* orthorhombic IrNi$_{2}$Sr$_{2}$ (space group Immm, No. 71): r2SCAN site-projected magnetic moment of Ni 0.09 Bohr magnetons, site-projected magnetic moment of Ir 0.09 Bohr magnetons
* monoclinic C$_{5}$H$_{2}$N$_{2}$O$_{6}$U (space group C2/c, No. 15): r²SCAN+rVV10 shifted to the HSE06 gap refractive index at 589 nm normal to the bc plane 1.69, refractive index n along [010] at λ = 589 nm 1.94, refractive index n$_{c}$ at 589 nm 1.97
* rhombohedral IrCdF$_{6}$ (space group R-3, No. 148), 193Ir nuclear gamma resonance (NGR) spectrum: r2SCAN isomer shift (IS) at the Ir site relative to Ir metal -1.77 mm/s
* tetragonal CoFeHfB$_{2}$ (space group I-4m2, No. 119): r2SCAN saturation magnetization 0.70 T, DOS spin polarization at E$_{F}$ -16 %